Computed values

formula, functional, formation enthalpy [eV atom⁻¹], lab value
alpha-CsHF₂, rev-vdW-DF2, -2.35, formation enthalpy -904.2 kJ/mol (298 K)